## La2MnAlO6 in P4/mmm, at 10 GPa
PBEsol results
relative volume change: -4.513 %

## GeSi3O8 in C2/m, +2% biaxial strain in the (100) plane, other dimensions held
PBEsol results
remark: without LO-TO splitting
highest optical phonon frequency at Γ: 852 cm-1